First-principles data

Formula	Case	Method	Remark	Result
low-density amorphous structure of InGaZnO4 at 4.75 grams per cubic centimetre	Ga atom (bonded to 4 O; 3.91 Å from the defect) at an O vacancy holding one H (charge +1; as H on metal; the missing O was bonded to 3 In; nearest metals In at 2.2 Å, In at 2.2 Å, In at 3.0 Å, Zn at 3.2 Å and In at 3.7 Å)	LAK on r²SCAN geometries	such values missed their lab check; a learned potential made the glass	⁷¹Ga quadrupolar coupling constant C_Q 19.0 MHz
amorphous ternary oxide containing indium and zinc in a mole ratio of 1 to 3	O atom (of a hydroxyl; neighbours Zn at 1.98 Å (which has 4 O), In at 2.17 Å (5 O), Zn at 2.33 Å (5 O); H at 0.996 Å; 1.0 Å from the defect) at interstitial H (charge +1; as a hydroxyl; nearest metals Zn at 2.5 Å, In at 2.6 Å, Zn at 2.6 Å, Zn at 2.6 Å and Zn at 2.6 Å)	r²SCAN ΔSCF	a learned potential made the glass; without the cell's charged background, about 0.2 eV higher per unit of positive charge	core-electron binding energy shift ΔCEBE of O 1s from the O mean in the defect-free film 1.74 eV